DFT results

* reaction Ru(EtCp)(dmpd)* → Ru(cyclo[C(CHCH3)CHCHCHCH])(dmpd)* + H* on Ru(0001) precovered with 1.3 (EtCp) per nm², 1.59 nm² cell, dmpd: 2,4-dimethylpentadienyl: RPBE//rev-vdW-DF2 (remark: any barrier to entering the layer is left out) E_TS − E(gas-phase reactant) 1.77 eV
* adsorbate-free Si₀.₅Ge₀.₅(100) with p(2×2) dimer buckling, methylsilane adsorbed, 1.22 nm² supercell: rev-vdW-DF2//r2SCAN+rVV10 (remark: not checked against measurements; one random arrangement of the alloy) energy of molecular adsorption, with negative values meaning bound -0.50 eV